cubic cobalt (space group Fm-3m), step edge parallel to [011] between (100) terraces, no reconstruction, monolayer-high, from the (5 -1 1) vicinal surface with 6.1 Å wide terraces / PBEsol (remark: such dipoles came out smaller than the few measured ones) / step dipole moment per period (positive if it lowers the work function): 0.093 D